DFT results

Within r2SCAN+rVV10, an I-42d CuInTe2(001)/F-43m AlSb(100) junction, fit 2 (remark: not checked against measurements) is found to have a valence band offset Ev(CuInTe2) − Ev(AlSb) of 0.57 eV and a conduction band offset Ec(CuInTe2) − Ec(AlSb) of -0.40 eV.

Within r2SCAN+rVV10 with HSE06 band edges, a Fm-3m PrN(100)/P-62m CaAgAs(10-10) junction (remark: 4f levels left out) is found to have a valence band offset Ev(PrN) − Ev(CaAgAs) of -0.87 eV.

a R-3m B(01-12)/P4/nmm Ba2OTe(001) junction was studied in r2SCAN+rVV10 with HSE06 band edges, where its valence band offset Ev(B) − Ev(Ba2OTe) equals 1.21 eV and its conduction band offset Ec(B) − Ec(Ba2OTe) equals 0.85 eV.

Within r2SCAN+rVV10 with HSE06 band edges, Immm Sr2PdO3(001) on P-6m2 InSe(0001) is found to have a valence band offset Ev(Sr2PdO3) − Ev(InSe) of 0.49 eV and a conduction band offset Ec(Sr2PdO3) − Ec(InSe) of 1.42 eV.